PET-OMat-S (machine-learned potential) run on Zr₂Ti₃MoN₆ (zirconium titanium molybdenum nitride) [Cm, No. 8] finished: atomic volume = 10.6 Å³ per atom
PBE run on AgCoGaO₃ (silver cobalt gallium oxide) [Pmn2₁, No. 31] finished: atomic volume = 12.0 Å³ per atom